First-principles data

## Ru5Al4Ge (P4/mmm)
r2SCAN results
CIE 1976 a* coordinate: 4

## Hf2N2Se (P63/mmc), O on N's site, in the growth that favours it most
r2SCAN with HSE06 band edges results
remark: further charges may be stable
formation energy at the VBM for charge state +1: -1.25 eV
formation energy at the VBM for charge state 0: 0.21 eV

## ErSi on AlGaN2(000-1)
r2SCAN results
energy per unit interface area: 0.66 J/m^2

## AuInGa2 (R3m)
r2SCAN results
electric field gradient Vzz at Au: 12.9 ×10²¹ V/m²
asymmetry parameter η of the Au EFG tensor: 0.00
Au NQCC (absolute value): 171 MHz
highest nuclear quadrupole resonance frequency of gold: 85.4 MHz

## 3C-SiC (F-43m), As on Si's site
r2SCAN with HSE06 band edges results
remark: further charges may be stable
(+/0) donor level above the valence band: 2.19 eV
measured: SiC (4H, P63mc): defect level below the conduction band = 66.8 meV (for As, donor, hexagonal site)

## GdZnInSe3 (Cmcm)
r2SCAN+rVV10 results
Weiss temperature: -9.0 K

## Pt2Zn13 (P-1)
r2SCAN results
electric field gradient Vzz at Pt: 6.45 ×10²¹ V/m²
asymmetry parameter η of the Pt EFG tensor: 0.85

## Er3Si5 on AlGaAs2(110)
r2SCAN results
energy per unit interface area: 0.00 J/m^2